Simulation summary

ZrTi2Ru (P4/mmm) by DFT (r2SCAN) -> DOS near EF (about ±0.2 eV) 0.964 states/eV per atom, average vF 3.218 10⁵ m/s, orientationally averaged unscreened plasma frequency 4.437 eV, intraband plasma frequency ωp (E ∥ ab) 4.767 eV, intraband plasma frequency ωp (E ∥ c) 3.689 eV, orientationally averaged ρλ figure of merit 10.00 10⁻¹⁶ Ω m²
MnFeSe2 (No. 115), fixed MnFeS2 cell by rVV10 (remark: doubtful) -> DOS near EF (about ±0.2 eV) 0.614 states/eV per atom, average vF 0.922 10⁵ m/s, spin polarization around the Fermi energy 47.66 %, highest spin magnetic moment among all atomic sites 2.959 μB
fcc silver, (111) biaxial strain, ε = -1.5% by hybrid DFT (HSE06) -> DOS near EF (about ±0.2 eV) 0.229 states/eV per atom, average vF 16.32 10⁵ m/s
WV2C2 (No. 166) by hybrid DFT (HSE06) -> DOS near EF (about ±0.2 eV) 0.566 states/eV per atom, arithmetic mean of the Voigt and Reuss shear moduli 145.0 GPa, aggregate Young's modulus Y (VRH) 371.6 GPa, single-crystal elastic constant C11 539.1 GPa, single-crystal elastic constant C12 143.4 GPa, single-crystal elastic constant C13 176.3 GPa
CuPt4Al5 (No. 83) by DFT (r2SCAN) -> DOS near EF (about ±0.2 eV) 0.298 states/eV per atom
MgTa2C (No. 166) by hybrid DFT (HSE06) -> DOS near EF (about ±0.2 eV) 0.254 states/eV per atom, average vF 4.190 10⁵ m/s
Ta2Ti3Ni (No. 166) by DFT-LDA -> DOS near EF (about ±0.2 eV) 1.286 states/eV per atom
TbRu2B2 (I4/mmm), on the lattice of TbFe2B2 by DFT (PBEsol) -> DOS near EF (about ±0.2 eV) 1.799 states/eV per atom, spin polarization around the Fermi energy -58.80 %, highest spin magnetic moment among all atomic sites 6.003 μB
La4O (No. 221) by r²SCAN+D4 -> DOS near EF (about ±0.2 eV) 1.065 states/eV per atom
La6Al2NO (No. 225) by DFT (PBEsol) (remark: doubtful) -> DOS near EF (about ±0.2 eV) 0.556 states/eV per atom
LaNi2Ga2 (No. 139) by revTPSS -> DOS near EF (about ±0.2 eV) 0.876 states/eV per atom
TiCo7 (Fm-3m), on the lattice of TiRh7 by DFT (PBEsol) (remark: doubtful) -> DOS near EF (about ±0.2 eV) 1.295 states/eV per atom, spin polarization around the Fermi energy -79.43 %, highest spin magnetic moment among all atomic sites 2.002 μB
Hf2TaNbGe2 (No. 71) by hybrid DFT (HSE06) -> DOS near EF (about ±0.2 eV) 0.325 states/eV per atom, arithmetic mean of the Voigt and Reuss shear moduli 76.85 GPa, aggregate Young's modulus Y (VRH) 199.7 GPa, Poisson's ratio νH in the Hill approximation 0.299, longitudinal wave velocity of the polycrystalline aggregate 4.772 km s⁻¹, polycrystalline transverse sound velocity 2.554 km s⁻¹
Ir2RhAl3 (No. 65) by HISS+SOC -> DOS near EF (about ±0.2 eV) 0.121 states/eV per atom
MnRh2Ga (No. 225) by HSEsol -> DOS near EF (about ±0.2 eV) 0.285 states/eV per atom, spin polarization around the Fermi energy 13.75 %, highest spin magnetic moment among all atomic sites 4.157 μB
BaRuCuGe2 (No. 119) by hybrid DFT (HSE06) -> DOS near EF (about ±0.2 eV) 0.419 states/eV per atom, arithmetic mean of the Voigt and Reuss shear moduli 29.07 GPa, aggregate Young's modulus Y (VRH) 75.37 GPa, single-crystal elastic constant C11 110.4 GPa, single-crystal elastic constant C12 40.77 GPa, single-crystal elastic constant C13 52.36 GPa
ScHfCuZn (No. 99) by hybrid DFT (HSE06) -> DOS near EF (about ±0.2 eV) 0.533 states/eV per atom
TaV3Ge2C2 (No. 156) by WC -> DOS near EF (about ±0.2 eV) 0.548 states/eV per atom
NbTaW2Si2 (No. 42) by WC -> DOS near EF (about ±0.2 eV) 0.768 states/eV per atom
HfAu4Ag (No. 12) by AM05 (remark: doubtful: the cell's symmetry or starting geometry may have kept it from a lower structure) -> DOS near EF (about ±0.2 eV) 0.513 states/eV per atom
Nb3VSn2 (Amm2) by DFT (PBEsol) -> DOS near EF (about ±0.2 eV) 0.565 states/eV per atom, arithmetic mean of the Voigt and Reuss shear moduli 81.55 GPa, aggregate Young's modulus Y (VRH) 209.7 GPa, Poisson's ratio νH in the Hill approximation 0.286, longitudinal wave velocity of the polycrystalline aggregate 5.575 km s⁻¹, polycrystalline transverse sound velocity 3.054 km s⁻¹
LaCoAl (No. 12) by hybrid DFT (HSE06) -> DOS near EF (about ±0.2 eV) 0.376 states/eV per atom
VWP2 (No. 44) by LDA (VWN) -> DOS near EF (about ±0.2 eV) 0.520 states/eV per atom, average vF 3.845 10⁵ m/s
HfMo2N2 (No. 71), fixed HfTi2N2 cell by WC -> DOS near EF (about ±0.2 eV) 0.468 states/eV per atom